DFT results

RPBE gives Zr₃Ga₂ (#127) (on the lattice of Nb3Ga2) a DOS within ~0.2 eV of EF of 0.924 states/eV per atom.

r²SCAN predicts that HfFe₂ (#227) has a DOS within ~0.2 eV of EF of 0.478 states/eV per atom, a spin polarization around the Fermi energy of -3.81 % and a maximum site-projected spin moment of 2.379 μ_B.

rVV10 gives Sn₂AsBr (#38) (at 2 GPa) (remark: doubtful) a DOS within ~0.2 eV of EF of 0.151 states/eV per atom.

RPBE predicts that MoNbN₂ (#123) has a DOS within ~0.2 eV of EF of 0.638 states/eV per atom.

GGA-PBE gives TaMo₃ (#223) a DOS within ~0.2 eV of EF of 0.763 states/eV per atom.

revTPSS gives Mn3GeC (Pm-3m) a DOS within ~0.2 eV of EF of 0.679 states/eV per atom, a spin polarization around the Fermi energy of -34.08 % and a maximum site-projected spin moment of 1.013 μ_B.

revPBE+D3(BJ)+SOC gives B2 LuAu (Pm-3m) (-3% biaxial strain in the (111) plane) a DOS within ~0.2 eV of EF of 0.497 states/eV per atom and a Fermi-surface average of vF of 6.685 10⁵ m/s.

GGA-PBE gives Ni₂Ag₂CdGe (#187) a DOS within ~0.2 eV of EF of 0.538 states/eV per atom.

GGA-PBEsol gives Ni₃In₂ (#166) (+1.2% shear strain between [11-20] and [1-100]) a DOS within ~0.2 eV of EF of 0.513 states/eV per atom.

SCAN gives W₂Mo (#67) a DOS within ~0.2 eV of EF of 0.465 states/eV per atom.

GGA-PBEsol gives an isolated sheet of tungsten(IV) telluride (+2% uniaxial strain in its plane, at right angles to a shortest lattice vector) a DOS within ~0.2 eV of EF of 0.208 states/eV per atom, a ΔE vs. the undeformed cell of 4.968 meV/atom and a uniaxial membrane stress (negative in compression) of 2.050 N/m.

revPBE predicts that TiCoNiSi6 (P3m1) (at 2.5 GPa) has a DOS within ~0.2 eV of EF of 0.257 states/eV per atom.